Computed values

| Formula | System | Theory | Principal component of A(¹⁷O) with the smallest absolute value [MHz] | Intermediate-magnitude principal value of the ¹⁷O hyperfine tensor [MHz] | Principal component of A(¹⁷O) with the largest absolute value [MHz] | Core-polarization contribution to the ¹⁷O isotropic hyperfine coupling constant [MHz] |
|---|---|---|---|---|---|---|
| sapphire (Al2O3) | germanium replacing aluminum complexed with calcium replacing aluminum, charge +1, spin 1/2, about C1 symmetry, nucleus: O with 4 Al at 1.87 to 2.18 Å and 1 O at 2.12 Å, with the most spin | HSE06 hybrid DFT | 20.9 | 21.1 | -222 | 68.1 |